Formula; Symmetry; Case; Functional; Remark; net magnetization [μB/atom]; experiment
Pd3Co; P63/mmc; -; r2SCAN; -; 0.8; Pd3Co (phase not stated): saturation moment per atom = 0.84 μB
Fe3O4; Cmcm; at 15 GPa; optPBE-vdW; not the ground state; 1.3; Fe3O4 (magnetite, Fd-3m) at ambient pressure: saturation moment per atom = 0.586 μB (0 K)
Am4AsP3; Pm-3m; -; HSE06; -; 3.0; -
Mn2RuAuSb2; P-4m2; -; PBEsol+SOC; -; 1.2; -
CeAu2Sn2; I4/mmm; -; HISS; doubtful; 0.2; -
MnPd4; P-1; -; SCAN+rVV10; -; 0.0; -
Fe4CoPd3B4; Amm2; -; PBEsol; -; 0.8; -
Co6PtPd; P4/mmm; +2.4% uniaxial strain along [110]; PBEsol; -; 1.4; -